compound, space group, theory, remark, highest phonon wavenumber at q = 0 (without LO–TO splitting) [cm⁻¹]
CsMgInAs2, C2/m, GGA-PBEsol, without LO-TO splitting, 290
AlCaZn3, No. 107, GGA-PBEsol, without LO-TO splitting, 307
Fe4Pt5, No. 139, PET-OMat-S (machine-learned potential), without LO-TO splitting, 226
AlAuHf, No. 194, GGA-PBEsol, without LO-TO splitting, 326
Co2CuHf3, No. 123, PET-OMat-S (machine-learned potential), without LO-TO splitting, 171
Al3Ir2La, No. 63, GGA-PBEsol, without LO-TO splitting, 468
CoCu2, No. 10, SevenNet-0 (machine-learned potential), without LO-TO splitting, 241
Cu2MoTi3, No. 123, EAM (force field), doubtful: it relaxed to a cell whose proportions differ from the given one's by over 8%; without LO-TO splitting, 251
AgGaPd2, No. 123, PET-OMat-S (machine-learned potential), without LO-TO splitting, 204
Ge3RuSr, No. 107, MACE-MPA-0 (machine-learned potential), without LO-TO splitting, 230
AgAuZr6, No. 139, GGA-PBEsol, without LO-TO splitting, 205
AuCu8, No. 139, EAM (force field), without LO-TO splitting, 244
YZrP2, R-3m, PET-OMat-S (machine-learned potential), without LO-TO splitting, 333
Hg3S2Se, No. 9, GGA-PBEsol, without LO-TO splitting, 274
Cd4HgS3Se2, No. 160, PET-MAD-S 1.6 (machine-learned potential), without LO-TO splitting, 285
TaTi2SiC4, P3m1, GGA-PBEsol, without LO-TO splitting, 753
Co6Sn6Ti, No. 191, GGA-PBEsol, without LO-TO splitting, 289
FeGe4La2, No. 38, MACE-MPA-0 (machine-learned potential), without LO-TO splitting, 263
BeZnTe2, Pmc21, GGA-PBEsol, without LO-TO splitting, 474
Fr3FeF6, Fm-3m, GGA-PBEsol, without LO-TO splitting, 501
Br2HK, No. 140, GGA-PBEsol, without LO-TO splitting, 997
Ir2PdY4, No. 166, GGA-PBEsol, without LO-TO splitting, 188
Co2Mo3RuSi3, No. 156, MACE-MPA-0 (machine-learned potential), without LO-TO splitting, 302
Ga5P3Sb2, No. 44, PET-OMat-S (machine-learned potential), without LO-TO splitting, 353